Simulation summary

Compound	Case	Method	Remark	Log10 of the reverse rate constant in s⁻¹ (250 °C)
clean W(110) surface	reaction Hf(MeCp)2Me(OMe) → C14H19HfO* + H* (by C-H scission; Hf(MeCp)2Me(OMe) = methoxo(methyl)bis(methylcyclopentadienyl)hafnium) at a full inhibitor layer of pyridine (bound by pyridine → C5H4N* + ½ H2; 4.7 per nm²), supercell area 1.48 nm², p_gas = 10 Pa	transition-state theory on rev-vdW-DF2//r2SCAN+rVV10	not checked against measurements; a product has no bond to the surface, and might desorb; the inhibitors move aside, over an unknown barrier; with estimated vibrations	-2.7
a-Ta2O5 slab with 4.7 surface OH per nm²	reaction O-H* + Ru(EtCp)2 → O-Ru(EtCp)* + EtCpH (Ru(EtCp)2 = bis(ethylcyclopentadienyl)ruthenium) at a full inhibitor layer of aniline (bound by aniline + OH* → C6H6N* + H2O; 3.9 per nm²), less one molecule per cell,, supercell area 1.27 nm², p_gas = 10 Pa	transition-state theory on r2SCAN+rVV10	not checked against measurements; from a constrained structure, not a true saddle; one patch of a glass that a learned potential made; the slab has a lower form; with estimated vibrations	12.4
clean Ru(0001) surface	reaction SiH3(NiPr2) → SiH2(NiPr2)* + H* (SiH3(NiPr2) = (diisopropylamino)silane) at a full inhibitor layer of butanethiol (bound by BuSH → C4H9S* + ½ H2; 5.7 per nm²), less one molecule per cell,, supercell area 1.57 nm², p_gas = 10 Pa	transition-state theory on r2SCAN+rVV10	not checked against measurements; from a constrained structure, not a true saddle; other bonds change too; the top may be a constrained point on the way into the layer; with estimated vibrations	-7.4
bare TiN(100)	reaction [CH3O]* + Mo(NtBu)2(NMe2)2 → NMe2* + [CH3O]Mo(NtBu)2(NMe2) (Mo(NtBu)2(NMe2)2 = bis(tert-butylimido)bis(dimethylamido)molybdenum) at a full inhibitor layer of trimethoxy(propyl)silane (bound by Si(nPr)(OMe)3 → SiC5H13O2* + CH3O*; 1.7 per nm²), less one molecule per cell,, 1.78 nm² cell, gas at 10 Pa	transition-state theory on optB88-vdW//r2SCAN+rVV10	not checked against measurements; from a constrained structure, not a true saddle; in the adsorbed product the ligand only bridges to the surface; the constraint may raise the top; the products lie above the transition state; with estimated vibrations	8.9